We ran r²SCAN ΔSCF on r²SCAN+rVV10 geometries on an Al atom (in a molecule with no bond to the surface; bonded to O and 2 C) of intact adsorbed AlMe2(OiPr) on H-covered Ru(0001) (θ = 1 ML, fcc sites) (0.99 nm⁻² coverage) (remark: not checked against measurements; at best metastable, as a reacted form is lower) and found that its initial-state part of the Al 2p3/2 shift (relative to Al bonded to O and 2 C in gaseous AlMe2(OiPr), after adding the adsorbate-free surface's work function) is 0.20 eV.